DFT results

| Compound | System | Method | Remark | Energy relative to the start at s = 0.09 Å [meV per 4-atom cell] | Energy relative to the start at s = 0.18 Å [meV per 4-atom cell] | Energy relative to the start at s = 0.29 Å [meV per 4-atom cell] | Energy relative to the start at s = 0.36 Å [meV per 4-atom cell] | Energy relative to the start at s = 0.48 Å [meV per 4-atom cell] |
|---|---|---|---|---|---|---|---|---|
| monolayer SnGeSeTe in the SnS structure (Ge, Te above, Sn, Se below) | uniform polarization reversal at fixed lattice, s is the path length over all atoms | r2SCAN+rVV10 | not checked against measurements | 8.5 | 32.5 | 61.4 | 77.5 | 85.5 |